r²SCAN+rVV10 gives the (013) surface of Y3C (Immm) (ending in half a plane of Y over Y and C) a surface energy per unit area of 1.3 J/m2.
DFT-r2SCAN gives the (010) surface of Ca7NbSi4O17F (Pc) (ending in half a plane of O over O, 2 O (out of 3 O), half a plane of O and Si) a surface energy per unit area of 1.5 J/m2.
DFT-r2SCAN gives the tetragonal iron disilicide(101) surface (outermost layer Si, subsurface Fe) a surface energy per unit area of 1.7 J/m2.
DFT-r2SCAN gives the Sc₆FeAs₂(101̄0) surface (#189) (outermost layer Sc, subsurface As) a surface energy per unit area of 1.0 J/m2.
DFT-r2SCAN gives the (111̄) surface plane of Ba(BF₄)₂ (barium tetrafluoroborate) (#12) (outermost layer 2 F, subsurface F) a surface energy per unit area of 0.2 J/m2.
DFT-r2SCAN gives the (101) surface of SrAgSF (P4/nmm) (ending in Sr over AgF) a surface energy per unit area of 0.8 J/m2.
r²SCAN+rVV10 predicts that the C₄H₃KN₂O₄(010) surface (#15) (outermost layer O, subsurface C) has a surface energy per unit area of 0.3 J/m2.
DFT-r2SCAN predicts that the YbNi₅(101̄1) surface (#191) (outermost layer half a plane of Ni, subsurface Ni and YbNi₂) has a surface energy per unit area of 2.2 J/m2.